Crystal & Space group & System & observed & Functional & Result \\
\hline
Mo2CoB2 & Immm & - & - & DFT-r2SCAN & near-Fermi-level density of states (DOS, window half-width ≈ 0.2 eV) 0.520 states/eV per atom \\
CsNbCl6 & F-43m & - & - & PET-OMat-S (machine-learned potential) & K_0 4 GPa \\
CoIrAl & F-43m & spins 120° spiral & - & DFT-PBEsol & net spin moment 0.00 μ_B/atom \\
Hf3MoC3N & Amm2 & - & - & DFT-r2SCAN & computed electronic band gap 0.00 eV \\
BaMg2Au2 & I4/mmm & - & - & v2-sregTM & near-Fermi-level density of states (DOS, window half-width ≈ 0.2 eV) 0.468 states/eV per atom \\
LaTiO3 & P3m1 & at the lattice parameters of LaScO3 & unstrained LaTiO3 (phase not stated): saturation moment per atom = 0.0014 μB (4.2 K, weak ferromagnet) & revTPSS & net spin moment 0.20 μ_B/atom \\
SrSb4O6Br2 & I4/mmm & +1.5% biaxial strain in (001), no Poisson relaxation & - & HISS+SOC & computed direct band gap 1.791 eV \\
U2Rh2Sn & P4/mbm & +4.5% biaxial strain in the (001) plane & - & DFT-PBEsol & V/N 20.4 Å³ per atom \\